First-principles data

SCAN+rVV10 gives NbAu2Co (P4/mmm) (on the lattice of NbIr2Co) an electronic DOS in a window of about ±0.2 eV centered on the Fermi energy of 0.928 states/eV per atom, an average electron speed at the Fermi level of 2.892 10⁵ m/s, a near-E_F spin polarization of 48.38 % and a maximum site-projected spin moment of 1.683 Bohr magnetons.
OFR2 gives Nb2HfSi2C5 (R3m) (-4.5% biaxial strain in the (0001) plane) an electronic DOS in a window of about ±0.2 eV centered on the Fermi energy of 0.431 states/eV per atom.
r2SCAN+SOC predicts that W3CAs (Cmcm) has an electronic DOS in a window of about ±0.2 eV centered on the Fermi energy of 0.603 states/eV per atom.
LDA predicts that TlLu3C (Pm-3m) has an electronic DOS in a window of about ±0.2 eV centered on the Fermi energy of 0.126 states/eV per atom.
r2SCAN+D3(BJ) gives TiTeSe2 (Pm) (+3.6% uniaxial strain along [100], other dimensions held) (remark: doubtful: the average over energy may be far from the value at the Fermi level itself, and can even change the other way) an electronic DOS in a window of about ±0.2 eV centered on the Fermi energy of 0.184 states/eV per atom.
HSE06+D3(BJ) predicts that SnTaSe4 (P-3m1) has an electronic DOS in a window of about ±0.2 eV centered on the Fermi energy of 0.276 states/eV per atom.
LDA gives MnRuI6 (C2/m) an electronic DOS in a window of about ±0.2 eV centered on the Fermi energy of 1.012 states/eV per atom, a near-E_F spin polarization of 3.39 % and a maximum site-projected spin moment of 4.206 Bohr magnetons.
vdW-DF3-opt2 predicts that MnP-type RuP (at 8 GPa) has an electronic DOS in a window of about ±0.2 eV centered on the Fermi energy of 0.528 states/eV per atom.